Rb₂Cr₂O₇ (C2/c), +3% axial strain in the [010] direction by DFT-LDA -> d_max from Rb to its first coordination shell 3.074 Å, average lateral strain -0.468 %
RbAuSe (Cmcm) by GGA-PBEsol -> d_max from Rb to its first coordination shell 4.076 Å
Rb₂SrSnIBr₅ (Pmmm), pressurized to 0.5 GPa by GGA-PBEsol -> d_max from Rb to its first coordination shell 4.311 Å, ΔV/V0 -2.448 %
ordered Rb₀.₄K₀.₆Cl (C2/m), -1% biaxial strain parallel to (001) by GGA-PBEsol -> d_max from Rb to its first coordination shell 3.351 Å, relative change in the (001) interplanar spacing 1.037 %
RbPbI₂Br (Pmmm) by DFT-LDA -> d_max from Rb to its first coordination shell 4.362 Å
Rb₄SnO₄ (P1̄) by GGA-PBE -> d_max from Rb to its first coordination shell 3.284 Å
CsRbSiBrI₅ (Imm2), +2.4% biaxial strain parallel to (001) by r2SCAN meta-GGA -> d_max from Rb to its first coordination shell 4.169 Å, relative change in the (001) interplanar spacing -2.637 %
RbAlPBr (Cc), +1.5% biaxial strain parallel to (100) by GGA-PBEsol -> d_max from Rb to its first coordination shell 3.872 Å, relative change in the (100) interplanar spacing -1.418 %
RbNaH2O2 (Pm), -2% uniaxial strain along [001] by GGA-PBEsol -> d_max from Rb to its first coordination shell 3.400 Å, average lateral strain 0.200 %
RbCaBr₂I (Pmma), +1.2% axial strain in the [001] direction by GGA-PBE -> d_max from Rb to its first coordination shell 4.275 Å, average lateral strain -0.360 %
ordered Cs₀.₇₅Rb₀.₂₅F (Cmmm), +0.75% axial strain in the [100] direction by GGA-PBE -> d_max from Rb to its first coordination shell 2.966 Å, average lateral strain -0.253 %
RbFeTe2 (C2/c), +1.5% biaxial strain in the (100) plane by GGA-PBE -> d_max from Rb to its first coordination shell 3.959 Å, relative change in the (100) interplanar spacing -1.811 %